Calculated properties

Q: What does DFT-r2SCAN give for TaNaTeO$_{6}$ in Imma, no. 74?
A: The average volume per atom is 15 A^3/atom.

Q: What does DFT-r2SCAN give for Sb$_{2}$TeSe$_{2}$ in R3m, no. 160?
A: The magnetization M is 0.0 μ_B/atom.

Q: What does r2SCAN+D4 give for Ti$_{3}$Se$_{4}$ in P6$_{3}$/m, no. 176?
A: The average volume per atom is 21 A^3/atom.

Task: estimate the DFT-r2SCAN result for BaGeN$_{2}$ in Cmce, no. 64.
Answer: magnetization M 0.0 μ_B/atom

Q: What does optB86b-vdW give for indium(I) fluoride in R3m, no. 160?
A: The average volume per atom is 21 A^3/atom.

Task: estimate the r2SCAN+D4 result for tungsten silicide in P6$_{3}$/mmc, no. 194.
Answer: magnetization M 0.0 μ_B/atom

Task: estimate the DFT-HSE06 result for Mg4InGa3Sb4Se4 in Pm.
Answer: computed min. direct gap 1.03 eV

Task: estimate the DFT-r2SCAN result for BaPbHf$_{2}$B$_{4}$O$_{12}$ in P-1, no. 2.
Answer: ρ 6.13 g/cm³, decomposition energy (negative if stable) 6 meV atom⁻¹ and energy of cohesion 6.79 eV per atom